Calculated properties

- MgAl in I41/a, tetragonal: DFT (r2SCAN) nearest neighbours (Al–Al) 2.68 Å, nearest neighbours (Mg–Al) 2.85 Å
- C6H3ClN2O4 in P212121, orthorhombic: r2SCAN+rVV10 nearest neighbours (C–H) 1.08 Å, nearest neighbours (O–N) 1.22 Å, nearest neighbours (C–C) 1.38 Å, nearest neighbours (C–Cl) 1.72 Å
- Os2OCl8 in C2/m: r2SCAN+rVV10 nearest neighbours (Os–O) 1.82 Å, nearest neighbours (Os–Cl) 2.24 Å
- hexagonal CePO4: r2SCAN+U nearest neighbours (P–O) 1.54 Å, nearest neighbours (Ce–O) 2.44 Å
- C27H20Br2O3 in P1, triclinic: r2SCAN+rVV10 nearest neighbours (C–H) 1.08 Å, nearest neighbours (C–O) 1.21 Å, nearest neighbours (C–C) 1.38 Å, nearest neighbours (C–Br) 1.90 Å
- K4CdPu3O12 in Im-3m, cubic: r2SCAN+U nearest neighbours (Pu–O) 1.93 Å, nearest neighbours (Cd–O) 2.31 Å, nearest neighbours (K–O) 3.00 Å
- SrMgCo2F8 in P2/m, monoclinic: r2SCAN+U nearest neighbours (Mg–F) 1.98 Å, nearest neighbours (Co–F) 2.00 Å, nearest neighbours (Sr–F) 2.34 Å
- Ta3VW4 in P4/mmm: DFT (r2SCAN) nearest neighbours (V–W) 2.70 Å, nearest neighbours (Ta–W) 2.78 Å
- Ta2Nb5 in I4/mmm, tetragonal: DFT (r2SCAN) nearest neighbours (Nb–Nb) 2.85 Å, nearest neighbours (Ta–Nb) 2.86 Å
- Y2NiRuZn in Imm2, orthorhombic: DFT (r2SCAN) nearest neighbours (Ni–Ru) 2.50 Å, nearest neighbours (Ni–Zn) 2.54 Å, nearest neighbours (Y–Ni) 2.83 Å
- C8H8Cu2N8 in P21/c, monoclinic: r2SCAN+rVV10 nearest neighbours (C–H) 1.08 Å, nearest neighbours (C–N) 1.17 Å, nearest neighbours (Cu–C) 1.85 Å
- AuSnIrSe3 in Cmcm: DFT (r2SCAN) nearest neighbours (Ir–Se) 2.51 Å, nearest neighbours (Au–Se) 2.55 Å, nearest neighbours (Sn–Se) 2.75 Å